Computed values

β-trisilicon tetranitride (space group P63/m), vanadium dopant on a silicon site, total spin moment of 2 μB in the -1 charge state and 3 μB in the -2 charge state / DD-r²SCAN (remark: such values missed their lab check) / vertical transition energy for radiative electron capture, initial charge state -1: 0.61 eV / vertical photoionization energy for electron emission from charge state -2: 2.19 eV / vertical emission energy for radiative hole capture at charge state -2: 4.76 eV / vertical excitation energy from the VBM to the defect level, initial charge state -1: 6.34 eV